{"compound": "monoclinic O2Zr", "space_group": "No. 14", "system": "Mg incorporated on the Zr sublattice next to Cl incorporated on the O sublattice, charge 0, spin 1/2, on the O site with 3 Zr at a mean 2.09 Å, about C1 symmetry, nucleus: Zr with 6 O at 2.05 to 2.25 Å and 1 Cl at 2.67 Å, 5.1 Å from the atom with the most spin", "method": "PBEsol on HSE06 geometries", "remark": "this charge is never the stable one", "quadrupole coupling eQVzz/h of ⁹¹Zr [MHz]": -43.2, "net spin on the atom (in its Voronoi cell) [electrons]": 0.009}